Computed values

Formula & Space group & Functional & Computed VBM–CBM gap [eV] \\
\hline
Bi2Sb2Se3Te3 & Cm & DFT-LDA & 0.00 \\